DFT results

According to r2SCAN, BaCaTi2O6 (Pmm2) (+4.5% uniaxial strain along [010]) has an atomic volume of 12.5 A^3/atom.
According to PBE, ZnPtTaZr (P4mm) has an atomic volume of 17.6 A^3/atom.
According to LDA, Sr3Mo2O9 (R-3c) (at 1.5 GPa) has an atomic volume of 12.3 A^3/atom.
According to PBE, GeSi5 (P3m1) (+2% (0001) biaxial strain) has an atomic volume of 21.7 A^3/atom.
At the LDA level, TiAlCN (P4/mmm) shows an atomic volume of 9.1 A^3/atom.
At the PBEsol level, ordered KAgSe0.5Te0.5 (P4mm) shows an atomic volume of 27.0 A^3/atom.
At the PBEsol level, Au2MnBa (P4/mmm) (-1% (110) biaxial strain) shows an atomic volume of 21.8 A^3/atom.
At the EAM (force field) level, Ni3Co3Cu2 (P-4m2) shows an atomic volume of 11.2 A^3/atom.
At the PET-OMAD-S (machine-learned potential) level, NbAlPb2O6 (P4/mmm) (-1% (100) biaxial strain) shows an atomic volume of 12.0 A^3/atom.
At the optB88-vdW level, orthorhombic ZnSiN2 (Pna21) (+1.5% uniaxial strain along [100]) shows an atomic volume of 10.6 A^3/atom.
According to PBE, ZnNiSc2 (P6_3cm) has an atomic volume of 17.6 A^3/atom.
According to PET-OMat-S (machine-learned potential), SnZnTi2 (Pmmm) (at a pressure of 3 GPa) has an atomic volume of 17.0 A^3/atom.